DFT results

Formula  Case  Functional  Remark  Energy to dissolve NaCl-structure SrO in the host and precipitate monoclinic ZrO$_2$ [eV per Sr]
free-standing ZrO$_2$ slab (parent phase: polar orthorhombic Pca21, orientation: (001), cation layers: 6)  c as the polar axis, per 1×2 cell of area 53 Å²: 1 Sr replacing Zr in the innermost layers, 1 O missing, negative surface decorated with 2 H⁺ and positive surface with as many OH⁻  one-shot HSE06 on r2SCAN+rVV10 orbitals and geometries  not checked against measurements  -0.077